First-principles data

| Compound | Symmetry | System | Method | Remark | Result |
|---|---|---|---|---|---|
| Co3U | No. 166 | +4.5% biaxial strain parallel to (0001) | r²SCAN-L | - | density of states within about 0.4 eV of the Fermi energy 1.816 states/eV per atom |
| ordered PbSn0.5Si0.5P2 | No. 82 | - | r2SCAN | - | lattice parameter a 6.820 Å; c 8.610 Å; crystal density 5.683 g/cm³; mean NN distance 2.453 Å |
| HgCu2GeS2Se2 | No. 42 | - | PBEsol | - | volume 21 Å^3/atom |
| C14H10N4 | P-1 | - | r²SCAN+D3(BJ) | - | electron effective mass 1.20 mₑ |
| SbPS | No. 129 | - | r²SCAN+D3(BJ) | - | volume 20 Å^3/atom |
| Fe4IrNiGe2 | P-4m2 | - | MACE-MPA-0 (machine-learned potential) | doubtful: it relaxed to a cell whose proportions differ from the given one's by over 8% | volume 13 Å^3/atom |
| AuRhTa12Sb2 | No. 25 | +1.6% biaxial strain in (001), no Poisson relaxation | HSE06 | - | calculated bandgap 0.0 eV |
| Ga4AlSb5 | Cm | -0.75% uniaxial strain along [0001] | PBEsol | doubtful: it relaxed to a cell whose proportions differ from the given one's by over 8% | strain energy 0.504 meV per atom; uniaxial stress (+ tensile, − compressive) -0.702 GPa |
| Ga4In3P6As | No. 8 | -0.75% biaxial strain parallel to (100) | PBEsol | - | electron effective mass 0.07 mₑ |
| Cu3Ca3As2Sb | No. 189 | - | PBEsol | - | bulk modulus B0 72 GPa |
| Be4KAs3 | No. 123 | - | BEEF-vdW | without LO-TO splitting | highest Γ-point phonon frequency 548 cm-1 |
| BaHSI | No. 186 | - | MS-B86bl | - | ΔHf -1.3 eV/atom |